tetragonal Ag<sub>2</sub>SiAs<sub>2</sub> (110) in #122, 9.6 Å thin film by HSE -> mean nearest-neighbour distance 2.444 angstrom, slab thickness between the outermost nuclei 8.957 angstrom, minimum nearest-neighbour distance 2.287 angstrom
trigonal Cs<sub>2</sub>AgCoI<sub>6</sub> in #164 by SevenNet-l3i5+D3(BJ) (machine-learned potential) -> volume 38.1 A^3/atom
tetragonal ordered Hf<sub>0.5</sub>Zr<sub>0.5</sub>NbSn (100) in #107, 8.0 Å thin film by HSE -> density of electronic states g(E) within roughly 0.2 eV on either side of the Fermi level 0.882 states/eV per atom
tetragonal Mg<sub>3</sub>AuAg<sub>2</sub> (101) in #123, 9.3 Å thin film by r²SCAN -> WF 3.63 eV